Simulation summary

formula  symmetry  case  method  remark  result
C2H4 adsorbed on the (010) surface of ScSi with mixed Sc/Si termination (lattice parameters c < a < b)  -  -  detailed balance with unit sticking on RPBE//rev-vdW-DF2  the same calculation in rev-vdW-DF2 missed its lab check on binding energies  log₁₀ of the desorption rate coefficient in s⁻¹ at 200 °C 12.5; log₁₀ of the desorption rate coefficient in s⁻¹ at 300 °C 13.1; log₁₀ of the desorption rate coefficient in s⁻¹ at 400 °C 13.5
α-quartz SiO2  P3221  (As_Si–F_i) defect complex, charge -1, spin 1/2, about C1 symmetry, nucleus: F with 1 As at 1.84 Å, part of the defect, 1.84 Å from the atom with the most spin  r2SCAN on HSE06 geometries  this charge is never the stable one; in a test radical the isotropic part was over 25% off the all-electron value  ¹⁹F isotropic hyperfine interaction A_iso 322 MHz; ¹⁹F dipolar hyperfine coupling T (A∥ = A_iso + 2T) 164 MHz